Crystal	Space group	Case	Method	Result
Li3Rb2I5	No. 12	-	r²SCAN+rVV10	calculated least direct gap 4.59 eV
CdKCsO2	No. 15	-	r²SCAN	volume 22.1 Å³ per atom
SrAsCl	Pnma	-	GGA-PBE	energy of formation -1.60 eV per atom
V2CrGaO6	No. 146	start: r²SCAN	DFT (r²SCAN)	band gap of the r2SCAN run from which G0W0 starts 0.38 eV